DFT results

Formula  Space group  System  Method  Remark  Result
cubic VW (110)  Fd-3m, #227  8.7 Å slab  HISS  doubtful: it includes the strain energy of another functional's geometry  surface energy 3.4 J/m2
chalcopyrite-type CuPN2  -  Rh substitutional on P (Rh_P), 6.25% Rh substitution  HSE06  -  lattice constant a 4.493 Å; lattice constant c 7.723 Å; mean distance from the doped site to its 4 nearest neighbours 1.904 Å; change in volume per atom 1.446 %
monoclinic W2Mo2S2Te5Se  Cm, #8  -  r2SCAN+D3(BJ)  -  formation energy -0.4 eV/atom
orthorhombic NbPtSi (001)  Pnma, #62  3.7 Å slab  HSE12  -  computed band gap 0.0 eV
tetragonal FrLiPo (100)  P4/nmm, #129  15.4 Å slab  r2SCAN  -  electron affinity 2.1 eV
orthorhombic MgCu2SnSe4  Pmn2_1, #31  Cd substitutional on Cu (Cd_Cu), 1 out of 8  HSE06  doubtful  computed widest gap near the Fermi level 0.899 eV
monoclinic Zr2Ti5NiSi8  Pm, #6  neutral Ti-on-Si antisite defect (Ti_Si) (site 8 of 8), calculated in a cell of 32 atoms  LDA  -  density of states within about 0.4 eV of the Fermi level 0.631 states/eV per atom
orthorhombic CsLi2Sb  Pmmn, #59  Bi substitutional on Sb (Bi_Sb), 1 out of 8  HSE06  -  lattice constant a 4.811 Å; lattice constant b 7.549 Å; lattice constant c 7.051 Å; mean distance from the doped site to its 6 nearest neighbours 2.857 Å; change in volume per atom 0.665 %
Ti2MoAu  P4/mmm  (110) surface, 6.8 Å film  MACE-MPA-0 (machine-learned potential)  -  surface energy 1.9 J/m2
Hf2Pt2AlSb  I-42d  -  PBEsol  -  elastic constant C33 224.9 GPa; elastic constant C44 78.05 GPa; Poisson's ratio (Hill average) 0.305; longitudinal speed of sound in a polycrystal 4.447 km/s; transverse speed of sound in a polycrystal 2.357 km/s; elastic Debye temperature 288.0 K
monoclinic Mg3ScAlSiO8  Cm, #8  -  HSE06  -  mean distance from Sc to its 6 nearest neighbours 2.130 Å; mean distance from Al to its 6 nearest neighbours 2.024 Å
tetragonal Cs2PoCl2Br4  I4/mmm, #139  Sb substitutional on Po (Sb_Po), 1 out of 4  r2SCAN+D4  -  computed widest gap near the Fermi level 1.592 eV; computed gap between filled and empty levels 0.340 eV